Within HSE06 on r2SCAN geometries, an O atom (bonded to 2 In and 1 Ga; 3.48 Å from the defect) at an O vacancy holding one H (charge +1; as H on metal; the missing O was bonded to 3 In and 1 Zn; nearest metals Zn at 1.9 Å, In at 2.0 Å, In at 2.4 Å, In at 2.4 Å and Ga at 3.5 Å) in a-InGaZnO4 (remark: such values missed their lab check; a learned potential made the glass) is found to have an electric quadrupole coupling constant C_Q of the O-17 nucleus of 6.32 MHz.